DFT results

monoclinic Y₂NiSn₃ (space group Cm) was studied in DFT-r2SCAN, where its bare conduction-electron plasma energy Ep equals 2.81 eV, its minimum principal-axis bare plasma energy ħω_p,min equals 2.64 eV, its position of the lowest plasmon resonance equals 14.26 eV, its αs (opaque sample) equals 43 %, its luminous transmittance T_lum for a 10 nm thin film equals 23 % and its spectral width of the hyperbolic regime equals 0.00 eV.

Within DFT-r2SCAN, LaY3Rh4 (space group R-3m) is found to have a bare conduction-electron plasma energy Ep of 4.01 eV, a minimum principal-axis bare plasma energy ħω_p,min of 3.91 eV, a position of the lowest plasmon resonance of 11.21 eV, a plasmonic quality factor −ε1/ε2 at 633 nm of 0.29, an αs (opaque sample) of 42 % and a luminous transmittance T_lum for a 10 nm thin film of 41 %.

Within DFT-r2SCAN, orthorhombic Sc₂Pd₃Cu₃ (space group Pmmm) is found to have a bare conduction-electron plasma energy Ep of 3.82 eV, a minimum principal-axis bare plasma energy ħω_p,min of 3.15 eV, a position of the lowest plasmon resonance of 11.54 eV, an αs (opaque sample) of 43 %, a luminous transmittance T_lum for a 10 nm thin film of 19 % and a spectral width of the hyperbolic regime of 0.00 eV.

Within DFT-r2SCAN, tetragonal Sr₂Pd₄GeBi₃ (space group P4̄m2) is found to have a bare conduction-electron plasma energy Ep of 4.33 eV, a minimum principal-axis bare plasma energy ħω_p,min of 2.76 eV, a position of the lowest plasmon resonance of 11.04 eV, a plasmonic quality factor −ε1/ε2 at 633 nm of 1.0, an αs (opaque sample) of 39 % and a luminous transmittance T_lum for a 10 nm thin film of 56 %.

Within DFT-r2SCAN, Ba4SrSb3O12 (space group Im-3m) is found to have a bare conduction-electron plasma energy Ep of 2.00 eV, a position of the lowest plasmon resonance of 0.97 eV, an interband threshold energy Eib of 4.14 eV, a transparency bandwidth above the plasmon resonance of 3.18 eV, an αs (opaque sample) of 84 % and a luminous transmittance T_lum for a 10 nm thin film of 96 %.

Within DFT-r2SCAN, rhombohedral Ca₂Ag₁₇ (space group R3̄m) is found to have a bare conduction-electron plasma energy Ep of 5.93 eV, a minimum principal-axis bare plasma energy ħω_p,min of 5.62 eV, a position of the lowest plasmon resonance of 3.40 eV, a transparency bandwidth above the plasmon resonance of 0.00 eV, a plasmonic quality factor −ε1/ε2 at 633 nm of 4.3 and an αs (opaque sample) of 13 %.

Within DFT-r2SCAN, La2PdCu4Ge3 (space group P-4m2) is found to have a bare conduction-electron plasma energy Ep of 3.91 eV, a minimum principal-axis bare plasma energy ħω_p,min of 3.01 eV, a position of the lowest plasmon resonance of 14.07 eV, a plasmonic quality factor −ε1/ε2 at 633 nm of 0.08, an αs (opaque sample) of 43 % and a luminous transmittance T_lum for a 10 nm thin film of 29 %.

tetragonal Ca₄YIn₅ (space group P4/mmm) was studied in DFT-r2SCAN, where its bare conduction-electron plasma energy Ep equals 5.02 eV, its minimum principal-axis bare plasma energy ħω_p,min equals 4.46 eV, its position of the lowest plasmon resonance equals 11.57 eV, its plasmonic quality factor −ε1/ε2 at 633 nm equals 0.31, its αs (opaque sample) equals 36 % and its luminous transmittance T_lum for a 10 nm thin film equals 26 %.

Within DFT-r2SCAN, cubic Ca₅B₃N₆ (space group Im3̄m) is found to have a bare conduction-electron plasma energy Ep of 1.94 eV, a position of the lowest plasmon resonance of 1.28 eV, a transparency bandwidth above the plasmon resonance of 0.00 eV, an αs (opaque sample) of 78 %, a luminous transmittance T_lum for a 10 nm thin film of 90 % and a ⟨ε2^inter⟩ (800–2500 nm) of 4.1.

Within DFT-r2SCAN, orthorhombic ScRh₆Ga₅ (space group Cmmm) is found to have a bare conduction-electron plasma energy Ep of 3.92 eV, a minimum principal-axis bare plasma energy ħω_p,min of 3.44 eV, a position of the lowest plasmon resonance of 18.88 eV, an αs (opaque sample) of 50 %, a luminous transmittance T_lum for a 10 nm thin film of 28 % and a spectral width of the hyperbolic regime of 0.00 eV.

Within DFT-r2SCAN, NiAuZn (space group Cm) is found to have a bare conduction-electron plasma energy Ep of 5.12 eV, a minimum principal-axis bare plasma energy ħω_p,min of 3.79 eV, a plasmonic quality factor −ε1/ε2 at 633 nm of 0.29, an αs (opaque sample) of 36 %, a luminous transmittance T_lum for a 10 nm thin film of 25 % and a spectral width of the hyperbolic regime of 0.00 eV.

Within DFT-r2SCAN, orthorhombic BaSrAu₃ (space group Cmcm) is found to have a bare conduction-electron plasma energy Ep of 3.46 eV, a minimum principal-axis bare plasma energy ħω_p,min of 3.02 eV, a position of the lowest plasmon resonance of 7.30 eV, a plasmonic quality factor −ε1/ε2 at 633 nm of 0.29, an αs (opaque sample) of 50 % and a luminous transmittance T_lum for a 10 nm thin film of 46 %.